First-principles data

Ge₂SnSiO₈ (Pm, no. 6) | DFT-PBEsol | hole mass (harmonic mean over directions) 1.339 m_e | energy of mixing from GeSiO4 and GeSnO4 in the Pmn21 structure 35.10 meV/atom
SnPbZrTiO₆ (R3m, no. 160) | r2SCAN+rVV10 | hole mass (harmonic mean over directions) 0.760 m_e | shear modulus (Hill average) 47.64 GPa | Young's modulus (Hill average) 128.0 GPa | elastic constant C11 246.5 GPa | elastic constant C12 120.2 GPa | elastic constant C13 76.41 GPa
ZrSe₂, two-dimensional structure | GLLB-SC | hole mass (harmonic mean over directions) 0.228 m_e
LiAlS₂ (I4̄2d, no. 122) | DFT-PBE | hole mass (harmonic mean over directions) 0.706 m_e | shear modulus (Hill average) 22.49 GPa | Young's modulus (Hill average) 58.12 GPa | elastic constant C11 67.72 GPa | elastic constant C12 29.72 GPa | elastic constant C13 40.60 GPa
WMoS2Se2 (Pm) | r2SCAN+rVV10 | hole mass (harmonic mean over directions) 0.796 m_e
AlIn₂Ga₃N₆ (Cm, no. 8) | DFT-PBE | hole mass (harmonic mean over directions) 0.340 m_e | energy of mixing from AlIn5N6 and AlGa5N6 in the P31m structure 45.97 meV/atom
3R-WS₂, two-dimensional structure, 1 layer thick | DFT (LDA) (remark: doubtful) | hole mass (harmonic mean over directions) 0.404 m_e
Sb₄S₃Te₃ (Cm, no. 8), two-dimensional structure, 1 layer thick | DFT (LDA) | hole mass (harmonic mean over directions) 0.372 m_e
SnGe2N4 (P21/m) | DFT-r2SCAN (remark: doubtful) | hole mass (harmonic mean over directions) 5.250 m_e
Pb₃Si₂GeC₆ (P31m, no. 157) | DFT-PBEsol | hole mass (harmonic mean over directions) 0.280 m_e | energy of mixing from PbSiC2 and PbGeC2 in the P3m1 structure -5.123 meV/atom
WSeTe (Pnnm, no. 58) | rev-vdW-DF2 (remark: doubtful) | hole mass (harmonic mean over directions) 1.135 m_e
InSe (R3m, no. 160), two-dimensional structure, number of layers: 3 | PBE+D3(BJ) | hole mass (harmonic mean over directions) 1.518 m_e
In₄HfGeSi₂O₁₄ (Cm, no. 8) | optB88-vdW (remark: doubtful) | hole mass (harmonic mean over directions) 6.329 m_e
SnPtS2Se2 (Pm), sheet, 3 layers | PBE+D3(BJ) | hole mass (harmonic mean over directions) 0.543 m_e
BiSbSTe₂ (R3m, no. 160) | LDA+SOC (remark: doubtful: the gap is so narrow that the bands may be inverted) | hole mass (harmonic mean over directions) 0.114 m_e
AlInGa₆P₂As₆ (Cm, no. 8) | PBE+D3 | hole mass (harmonic mean over directions) 0.087 m_e | energy of mixing from InGa3PAs3 and AlGa3PAs3 in the Pm structure 1.371 meV/atom
2H-SnS₂ | PBEsol+D3(BJ) | hole mass (harmonic mean over directions) 0.650 m_e
LuIn₃Al₄O₁₂ (R3, no. 146) | DFT-PBEsol (remark: doubtful) | hole mass (harmonic mean over directions) 2.336 m_e
Sn₃Se₂S₄ (P1̄, no. 2) | GLLB-SC | hole mass (harmonic mean over directions) 0.896 m_e
Bi₂InSbTe₆ (Cm, no. 8) | r2SCAN+D3(BJ) | hole mass (harmonic mean over directions) 0.355 m_e
BiSbSe₂Te (P2/m, no. 10) | PBE+D3(BJ) | hole mass (harmonic mean over directions) 0.126 m_e
ZrSiC₂ (P6₃mc, no. 186) | DFT-PBE | hole mass (harmonic mean over directions) 0.685 m_e
ZrNCl (R3̄m, no. 166) | r2SCAN+rVV10 | hole mass (harmonic mean over directions) 0.964 m_e
WSSe (R3m, no. 160) | DFT (LDA) | hole mass (harmonic mean over directions) 0.709 m_e
NaLi₅MnCl₈ (Immm, no. 71) | DFT-PBE (remark: doubtful) | hole mass (harmonic mean over directions) 2.597 m_e
CoNiZrTiO₆ (R3, no. 146) | DFT-PBEsol (remark: doubtful: the gap is so narrow that the bands may be inverted) | hole mass (harmonic mean over directions) 5.810 m_e
3R-MoS₂ (R3m, no. 160), two-dimensional structure, number of layers: 2 | rev-vdW-DF2 | hole mass (harmonic mean over directions) 0.991 m_e
vacancy-ordered double perovskite Cs2TeBr6 (Fm-3m) | DFT-PBEsol | hole mass (harmonic mean over directions) 1.501 m_e | highest zone-centre vibration of the computed cell 193.2 cm⁻¹
GeSb2SeTe3 (R3m) | rev-vdW-DF2 (remark: doubtful: the gap is so narrow that the bands may be inverted) | hole mass (harmonic mean over directions) 0.098 m_e
BaPCl (Cc, no. 9) | DFT-PBEsol | hole mass (harmonic mean over directions) 1.101 m_e | shear modulus (Hill average) 11.80 GPa | Young's modulus (Hill average) 31.77 GPa | Poisson's ratio (Hill average) 0.346 | longitudinal speed of sound in a polycrystal 3.617 km/s
CdTaVO6 (Cm) | DFT-PBEsol (remark: doubtful) | hole mass (harmonic mean over directions) 1.296 m_e
PbCdSSe (P3m1, no. 156) | rVV10 | hole mass (harmonic mean over directions) 0.495 m_e